First-principles data

crystal & symmetry & system & functional & remark & result \\
\hline
YPd & Cmcm & on the lattice of YCu & BEEF-vdW & - & N(E) within ~0.2 eV of E_F 0.687 states/eV per atom; mean carrier speed at the Fermi energy 4.713 10⁵ m/s \\
MoNi4 & I4/m & -2% biaxial strain in the (110) plane & DFT (LDA) & - & N(E) within ~0.2 eV of E_F 0.973 states/eV per atom \\
Fe3Cu4 & R3, #146 & +4.5% equibiaxial strain in (10-10), other strain components zero & DFT-r2SCAN & - & N(E) within ~0.2 eV of E_F 0.598 states/eV per atom; spin polarisation of the electronic states near the Fermi level -50.75 %; maximum atom-resolved spin moment 3.006 μB \\
Ca3RhCu & P21/m, #11 & -1.6% (100) biaxial strain & DFT-r2SCAN & doubtful & N(E) within ~0.2 eV of E_F 0.363 states/eV per atom \\